{"compound": "LiNiPdSb(112) slab", "space_group": "P4/nmm", "system": "without spin polarization", "method": "DFT-PBEsol", "vacuum work function [eV]": 4.16}